compound; symmetry; method; DOS at EF with SOC [per eV per atom]
tetragonal Au₉Ag₂Mg; P4/mmm, no. 123; r2SCAN meta-GGA; 0.28